Computed values

When Th2Co6B (Fm-3m) is calculated with r2SCAN, the site magnetic moment (max.) is 0.64 μB, the μ_0M_s is 0.24 T, the spin polarization ratio at the Fermi energy (absolute value) is 69 % and the energy gain of the FM state over the most stable alternative spin configuration is 47 meV per magnetic atom.
We ran HSE06 on La2(CN2)3 (C2/m) and found that its calculated E_g^dir is 3.85 eV, its bandgap calculated with spin–orbit coupling (SOC) is 3.83 eV, its D_calc is 4.01 g cm⁻³ and its formation energy with respect to competing phases is -297 meV/atom.
We ran r2SCAN on La3AgGeS7 (P63) (remark: without LO-TO splitting) and found that its ω_max(Γ) is 418 1/cm.
When La4Sn2O (I4/mmm) is calculated with r²SCAN, for the best-conducting or the mean polarisation (remark: above a zero of ε1 at 0.47 eV that is too damped to count), the energy ħω_pl of the lowest plasma resonance (highest-conductivity or mean polarisation) is 8.61 eV.